Q: What does r²SCAN give for Ti₄In₃B₂ (No. 187)?
A: The net magnetization is 0.00 μB per atom.

Q: What does HSE06 give for defect chalcopyrite zinc gallium selenide?
A: The net magnetization is 0.00 μB per atom.

Task: estimate the r²SCAN result for Ba₂PI (No. 166).
Answer: net magnetization 0.00 μB per atom

Q: What does r²SCAN give for Hf₃CdB₄ (No. 156)?
A: The net magnetization is 0.00 μB per atom.

Task: estimate the r²SCAN+U result for InCr₂Mo₅O₁₂ (No. 146).
Answer: net magnetization 0.15 μB per atom

Task: estimate the r²SCAN+rVV10 result for NbPdS₃ (No. 10) (remark: the magnetic order is undecided).
Answer: net magnetization 0.02 μB per atom

Q: What does r²SCAN give for FeAlTiTe4 (P3m1)?
A: The net magnetization is 0.00 μB per atom.

Task: estimate the r²SCAN+rVV10 result for AgCu₂Se₂ (No. 115).
Answer: net magnetization 0.00 μB per atom

Q: What does r²SCAN give for Be₈SiC₅ (No. 119)?
A: The net magnetization is 0.00 μB per atom.

Q: What does r²SCAN give for Cu₃ZrO₅ (No. 4)?
A: The net magnetization is 0.00 μB per atom.

Q: What does r²SCAN give for Zn₃GeO₅ (No. 31)?
A: The net magnetization is 0.00 μB per atom.

Task: estimate the r²SCAN+U+rVV10 result for TiSnO₂ (No. 10).
Answer: net magnetization 0.00 μB per atom

Task: estimate the r²SCAN+rVV10 result for ScS₂ (No. 62).
Answer: net magnetization 0.00 μB per atom

Task: estimate the r²SCAN result for InMo3N5 (Pmm2).
Answer: net magnetization 0.01 μB per atom

Task: estimate the r²SCAN result for ScZr₃N₅ (No. 55).
Answer: net magnetization 0.00 μB per atom

Task: estimate the r²SCAN result for WGaSi (Cmce).
Answer: net magnetization 0.00 μB per atom

Task: estimate the r²SCAN+rVV10 result for ZrSn₂Se₆ (No. 15).
Answer: net magnetization 0.00 μB per atom

Q: What does r²SCAN give for aluminum sulfide (No. 62)?
A: The net magnetization is 0.00 μB per atom.

Q: What does r²SCAN give for YMnNiGe₂ (No. 129)?
A: The net magnetization is 0.00 μB per atom.

Q: What does r²SCAN+rVV10 give for Si₂CO₆ (No. 136)?
A: The net magnetization is 0.00 μB per atom.

Q: What does r²SCAN give for NaMn₆N₉ (No. 189)?
A: The net magnetization is 0.00 μB per atom.

Q: What does r²SCAN give for Sr₉Ni₃O₁₄ (No. 47) (remark: the magnetic order is undecided)?
A: The net magnetization is 0.08 μB per atom.

Task: estimate the r²SCAN result for Sr3Y2Si3 (Pc) (remark: the magnetic order is undecided).
Answer: net magnetization 0.08 μB per atom

Q: What does r²SCAN give for alumina (No. 12)?
A: The net magnetization is 0.00 μB per atom.

Q: What does r²SCAN give for niobium(III) oxide (No. 148)?
A: The net magnetization is 0.00 μB per atom.

Q: What does r²SCAN+U+rVV10 give for Fe₈O₉(OH)₆ (No. 6)?
A: The net magnetization is 0.00 μB per atom.

Task: estimate the r²SCAN result for BaAu₂NbS₄ (No. 8).
Answer: net magnetization 0.02 μB per atom

Q: What does r²SCAN give for Nb₅MoBiSb (No. 25)?
A: The net magnetization is 0.00 μB per atom.

Q: What does r²SCAN give for Ge₂NbO₆ (No. 63)?
A: The net magnetization is 0.00 μB per atom.

Task: estimate the r²SCAN result for Hf₂SiN₄ (No. 164).
Answer: net magnetization 0.00 μB per atom

Q: What does r²SCAN give for Sr₂VO₄F (No. 12)?
A: The net magnetization is 0.00 μB per atom.

Task: estimate the r²SCAN result for RbNdTc₂O₆ (No. 146) (remark: 4f moments left out).
Answer: net magnetization 0.00 μB per atom